{"formula": "cubic LiErNiSn", "sg": "F-43m, No. 216", "xc": "PBEsol", "ρ [g/cm³]": 8.664, "avg. NN distance r_NN [Å]": 2.797, "unit-cell edge length a [Å]": 6.460, "average Er-site bond length (8 nearest neighbors) [Å]": 2.797}
{"formula": "HfTiSi2O8", "sg": "P3", "xc": "r²SCAN", "ρ [g/cm³]": 2.680, "avg. NN distance r_NN [Å]": 1.659, "unit-cell edge length a [Å]": 5.622, "cell parameter along the c axis [Å]": 9.290, "average Ti-site bond length (4 nearest neighbors) [Å]": 1.805}
{"formula": "Si3Se4", "sg": "C2/m", "xc": "r²SCAN", "ρ [g/cm³]": 4.492, "avg. NN distance r_NN [Å]": 2.549, "unit-cell edge length a [Å]": 14.24, "cell parameter along the b axis [Å]": 3.628, "cell parameter along the c axis [Å]": 6.387, "angle between the a and c axes of the conventional cell [degrees]": 116.3}
{"formula": "rhombohedral CsCuTlBi", "sg": "R3m, No. 160", "xc": "r²SCAN", "ρ [g/cm³]": 7.212, "avg. NN distance r_NN [Å]": 3.089, "unit-cell edge length a [Å]": 4.638, "cell parameter along the c axis [Å]": 22.61, "average Cu-site bond length (6 nearest neighbors) [Å]": 2.882}
{"formula": "W3Pb", "sg": "Pm-3n", "xc": "r²SCAN", "ρ [g/cm³]": 18.18, "avg. NN distance r_NN [Å]": 2.664, "unit-cell edge length a [Å]": 5.175, "average Pb-site bond length (12 nearest neighbors) [Å]": 2.893}
{"formula": "tetragonal Ta6TiRu", "sg": "I4/mmm, No. 139", "xc": "r²SCAN", "ρ [g/cm³]": 14.90, "avg. NN distance r_NN [Å]": 2.793, "unit-cell edge length a [Å]": 4.620, "cell parameter along the c axis [Å]": 12.89, "average Ti-site bond length (8 nearest neighbors) [Å]": 2.787}
{"formula": "trigonal CsCuGeF6", "sg": "P312, No. 149", "xc": "PBEsol", "ρ [g/cm³]": 3.875, "avg. NN distance r_NN [Å]": 1.995, "unit-cell edge length a [Å]": 5.523, "cell parameter along the c axis [Å]": 6.213, "average Cu-site bond length (6 nearest neighbors) [Å]": 2.231}
{"formula": "orthorhombic Zn8S3O2SeTe2", "sg": "Pmm2, No. 25", "xc": "PBEsol", "ρ [g/cm³]": 5.256, "avg. NN distance r_NN [Å]": 2.203, "unit-cell edge length a [Å]": 3.794, "cell parameter along the b axis [Å]": 7.675, "cell parameter along the c axis [Å]": 10.69, "average distance from the Zn site to its first coordination shell [Å]": 2.267}
{"formula": "tetragonal MgNi4Zn3", "sg": "P4/mmm, No. 123", "xc": "r²SCAN", "ρ [g/cm³]": 7.885, "avg. NN distance r_NN [Å]": 2.490, "unit-cell edge length a [Å]": 3.871, "cell parameter along the c axis [Å]": 6.398, "average Ni-site bond length (12 nearest neighbors) [Å]": 2.587}
{"formula": "tetragonal ZrGaNi6", "sg": "P4/mmm, No. 123", "xc": "r²SCAN", "ρ [g/cm³]": 8.924, "avg. NN distance r_NN [Å]": 2.517, "unit-cell edge length a [Å]": 5.141, "cell parameter along the c axis [Å]": 3.612, "average Ga-site bond length (12 nearest neighbors) [Å]": 2.535}
{"formula": "SrH2F4", "sg": "Fddd", "xc": "HSE06", "ρ [g/cm³]": 3.116, "avg. NN distance r_NN [Å]": 1.332, "unit-cell edge length a [Å]": 5.732, "cell parameter along the b axis [Å]": 10.69, "cell parameter along the c axis [Å]": 11.53, "average Sr-site bond length (8 nearest neighbors) [Å]": 2.519}
{"formula": "PtNi3Se6", "sg": "R3", "xc": "r²SCAN", "ρ [g/cm³]": 7.744, "avg. NN distance r_NN [Å]": 2.422, "unit-cell edge length a [Å]": 6.200, "cell parameter along the c axis [Å]": 16.33, "average Se-site bond length (4 nearest neighbors) [Å]": 2.456}
{"formula": "triclinic C9H8BrNS", "sg": "P-1, No. 2", "xc": "rVV10", "ρ [g/cm³]": 1.772, "avg. NN distance r_NN [Å]": 1.221, "unit-cell edge length a [Å]": 7.395, "cell parameter along the b axis [Å]": 7.917, "cell parameter along the c axis [Å]": 9.437, "average distance from the S site to its first coordination shell [Å]": 1.671}
{"formula": "orthorhombic Mo3VS8", "sg": "Cmcm, No. 63", "xc": "r2SCAN+rVV10", "ρ [g/cm³]": 4.644, "avg. NN distance r_NN [Å]": 2.370, "unit-cell edge length a [Å]": 6.365, "cell parameter along the b axis [Å]": 11.03, "cell parameter along the c axis [Å]": 12.13}
{"formula": "orthorhombic YInGaN3", "sg": "Imm2, No. 44", "xc": "r²SCAN", "ρ [g/cm³]": 7.069, "avg. NN distance r_NN [Å]": 2.212, "unit-cell edge length a [Å]": 3.240, "cell parameter along the b axis [Å]": 4.754, "cell parameter along the c axis [Å]": 9.623, "average In-site bond length (6 nearest neighbors) [Å]": 2.333}
{"formula": "tetragonal Hf3MoC4", "sg": "I4/mmm, No. 139", "xc": "r²SCAN", "ρ [g/cm³]": 11.89, "avg. NN distance r_NN [Å]": 2.277, "unit-cell edge length a [Å]": 4.554, "cell parameter along the c axis [Å]": 9.148, "average Hf-site bond length (6 nearest neighbors) [Å]": 2.280}